DFT results

Crystal  Symmetry  System  Functional  Remark  Result
Sc₂AlSi₂  No. 71  -  MACE-MPA-0 (machine-learned potential)  -  V/N 17.5 A^3/atom
AgAuGa₂Se₈  No. 2  -  MACE-MPA-0 (machine-learned potential)  -  bulk modulus B_0 34 GPa
Nb5Cd  Cmmm  -  DFT-HSE06  without LO-TO splitting  highest Γ-point phonon frequency 247 cm⁻¹
ZnRhSi₂  No. 129  ε_[010] = +3%, uniaxial  DFT-HSE06  -  V/N 14.5 A^3/atom